Computed values

monoclinic HfO2, osmium-on-hafnium substitution (Os_Hf), charge -3, spin 1/2, about C1 symmetry, nucleus: O with 1 Os at 2.08 Å and 3 Hf at 2.10 to 2.22 Å, 2.08 Å from the atom with the most spin | r²SCAN on HSE06 geometries (remark: this charge is never the stable one; in a test radical the isotropic part was over 25% off the all-electron value) | isotropic ¹⁷O hyperfine constant A_iso 0.47 MHz | ¹⁷O dipolar hyperfine coupling T (A∥ = a_iso + 2T) -2.64 MHz